Simulation summary

We ran MS0 on LiZrCu₃Au (R3m) (remark: doubtful: the cell and its end members may not have kept one structure) and found that its energy of mixing from LiZrCu4 and LiZrAu4 in the F-43m structure is -65.03 meV/atom. When LiZrCu₂Au₂ (Imm2) is calculated with r²SCAN (remark: doubtful: the cell and its end members may not have kept one structure), the energy of mixing from LiZrCu4 and LiZrAu4 in the F-43m structure is -82.55 meV/atom.